Computed values

A neutral S_{Se} center in a sheet of SnSSe (cell size N_atoms = 24) was studied in DFT-LDA, where its ionization potential equals 6.5 eV.

Within DFT (PBEsol), Co substituting for Ge in α-cristobalite GeO2 in P41212 (1 in 8) is found to have a calculated gap between filled and empty levels of 0.688 eV.

Within DSH, Na3AuCo4O8 in Imm2 is found to have a calculated band gap of 3.1 eV.

Within HSE06 hybrid DFT, a S_{Ru} center in B20 ruthenium monosilicide (on 1 of 16 sublattice sites) (remark: doubtful: it includes the strain energy of another functional's geometry) is found to have a substitution energy of 4.6 eV.